compound, system, method, remark, threshold recoil energy [eV], ratio of the threshold recoil energy to the frozen-atom removal energy
"amorphous HfO2 with 6.7 OH per nm², then modified (added HCl: 0.8 per nm²)", "recoil ejection of H2O from the surface, whole H2O group kicked along the outward surface normal, 1 O–Hf bond to the surface, group's O atom 0.73 Å below the topmost atom, 1.19 nm² cell, 0 K", r²SCAN molecular dynamics, "not checked against measurements; may be off, as the trajectory didn't conserve energy well; a learned potential made the glass; the threshold for a recoil of one of its atoms alone could be quite different", 1.88, 0.84